| Formula | System | Functional | Remark | Common logarithm of the net per-site reaction rate in s⁻¹ at 150 °C, competition from other reactions ignored | Common logarithm of the net per-site reaction rate in s⁻¹ at 250 °C, competition from other reactions ignored | Common logarithm of the net per-site reaction rate in s⁻¹ at 350 °C, competition from other reactions ignored | Common logarithm of the net per-site reaction rate in s⁻¹ at 450 °C, competition from other reactions ignored |
|---|---|---|---|---|---|---|---|
| amorphous SiO2 with 4.1 OH per nm² | reaction C2H6ClOSi* + H* → C2H7ClOSi at a full inhibitor layer of dichlorodimethylsilane (bound by SiMe2Cl2 + H* → SiC2H6Cl* + HCl; 2.8 per nm²), 1.45 nm² cell | transition-state theory on ωB97M-V//r2SCAN+rVV10 | r2SCAN+rVV10 missed its lab check on layers' densities and losses; one patch of a glass that a learned potential made; the loss may only thin the layer; the slab has a lower form | -10.7 | -5.8 | -2.8 | -0.7 |